Computed values

With transition-state theory on CCSD(T)//PBE0-D3(BJ), we obtain for the gas-phase reaction Te(OEt)2 → TeH(OEt) + MeCHO (remark: not checked against measurements) a log10 k∞ (s⁻¹) at 200 °C of -7.6, a log10 k∞ (s⁻¹) at 300 °C of -3.9 and a log10 k∞ (s⁻¹) at 400 °C of -1.2.
With DFT (r2SCAN), we obtain for the 12 O atoms (those within 4 Å of the defect) at an O vacancy (charge 0; the missing O was bonded to 1 Ga and 3 Zn; nearest metals Zn at 1.5 Å, Zn at 1.6 Å, Zn at 1.9 Å, Ga at 2.6 Å and Zn at 3.1 Å) in amorphous mixed oxide of indium, gallium and zinc in the atomic proportions 1:3:6 (remark: not checked against measurements; a learned potential made the glass; includes a lasting rearrangement of the glass) an average initial-state O 1s BE shift vs. the same atoms in the defect-free cell of -0.01 eV.
With DFT-LDA, we obtain for tetragonal (P42/nmc) ZrO2 with Y on 12.5% of the cation sites and compensating vacancies on 3.12% of the O sites, with the dopants filling adjacent cation planes in turn, normal to the polar phase's a axis (stress-free, Zr28Y4O62 cell) (remark: the same calculation in r2SCAN+rVV10 missed its lab check; the polar phase is strongly distorted) a total energy difference with respect to the polar Pca2_1 polymorph of -51.5 meV per formula unit.
With r²SCAN-D4//ωB97X-D3(BJ), we obtain for the gas-phase dissociative ionization e⁻ + SO(OH)2 → S(OH)2⁺ + O + 2 e⁻ (parent molecule: sulfurous acid) (remark: not checked against measurements) a thermodynamic threshold energy at 0 K of 13.72 eV.
Calculations on an iridium dopant on a titanium site in anatase TiO2 with DFT (r2SCAN) yield a Bader charge on Ir for defect charge state q = +5 of 2.67 e, a Bader charge on Ir for defect charge state q = +4 of 2.58 e, a Bader charge on Ir for defect charge state q = +3 of 2.47 e, a Bader charge on Ir for defect charge state q = +2 of 2.36 e, a Bader charge on Ir for defect charge state q = +1 of 2.16 e and a Bader charge on Ir for defect charge state q = 0 of 1.92 e.
Calculations on the band of the bend of OH bonded to Hf and Si (mixed with the bend of OH bonded to Si; motion of the slab's own bonds; the higher in wavenumber of 2 such; 2 modes per cell) at the reacting site before the step Hf-O-H* + SiCl4 → Hf-O-SiCl3* + HCl (earlier: HfCl4 binds at O-H and loses Cl as HCl, then H2O replaces the grafted group's Cl with OH, releasing HCl (three times)) on α-cristobalite SiO2(101) surface with 4.9 single silanol groups per nm² (1.6 nm² cell) with r²SCAN+rVV10 (remark: such values missed their lab check in r2SCAN+rVV10) yield a position of the band's lowest-lying mode in the harmonic approximation of 996 1/cm, a maximum harmonic wavenumber among the band's modes of 1015 1/cm, a band position in the harmonic approximation with the electric vector perpendicular to the surface of 996 1/cm and a harmonic vibrational wavenumber for polarisation in the surface plane of 1005 1/cm.
With hybrid DFT (HSE06), we obtain for V_O with added S near the a-SiO2/a-InGaZnO4 interface (model 2) (0.5 Å into the amorphous InGaZnO4 from interface 2) (remark: one site in one model) an integrated spin density in charge state 0 of 0.00 μB, a S–Si bond length, the shortest bond of the S atom, in charge state 0 of 2.083 Å and an IAO charge on the sulfur atom (q = 0) of -0.39 e.
Calculations on dimethylbis(methylcyclopentadienyl)hafnium adsorbed on a full inhibitor layer of (dimethylamino)trimethylsilane (bound by SiMe3(NMe2) + H* → SiC3H9* + C2H7N; 2.5 per nm²), less one molecule per cell, on a-HfO2 (6.7 OH/nm²) (1.19 nm² cell) with transition-state theory on r²SCAN+rVV10 (remark: not checked against measurements; one patch of a glass that a learned potential made; with estimated vibrations) yield an Arrhenius activation energy of molecular desorption at 250 °C of 0.94 eV, a log10 of the desorption prefactor of the molecularly adsorbed species in s⁻¹ at 250 °C of 18.4, a decadic logarithm of the molecular desorption rate constant in s⁻¹ at 150 °C of 7.1, a decadic logarithm of the molecular desorption rate constant in s⁻¹ at 250 °C of 9.3 and a decadic logarithm of the molecular desorption rate constant in s⁻¹ at 350 °C of 10.7.
Calculations on gaseous Mg(iPr-amd) (name: (N,N'-diisopropylacetamidinato)magnesium) with ωB97M-V without VV10//ωB97X-D3(BJ) yield a dipole moment μ of 2.47 D.
With r²SCAN+rVV10, we obtain for Si-for-Al substitution at the (21-30) 180° domain wall of wurtzite-structure AlN (an IDB* with a kink every 2½ cells, whose step moves those kinks, at +4% biaxial strain across the polar axis, charge +1, one defect per 83 Å² of wall) (remark: not checked against measurements; uncorrected for its images' field, which can attract the wall) a domain-wall binding energy of the defect (positive = bound) of 0.070 eV and an absolute energy difference between the two domains of 0.000 eV.
With ωB97M-V/SMD//B3LYP-D4 with no outer waters, we obtain for aqueous [AlBr(H2O)5]²⁺ (octahedral, singlet) a q_IAO(Al) of 1.37 e, an IAO atomic charge of the bromine ligand of -0.50 e, a mean q_IAO per H₂O ligand of 0.23 e and a q_IAO(most positive H) of 0.460 e.
Calculations on the reaction C2* → 2 C* on Si-terminated hexagonal MoSi2(10-11) with optB88-vdW//rev-vdW-DF2 (remark: the same calculation in rev-vdW-DF2 missed its lab check; the surface itself rearranges; a lower path, on which other bonds change too, may exist) yield an ETS − EIS, with the adsorbed reactant as initial state of 2.16 eV.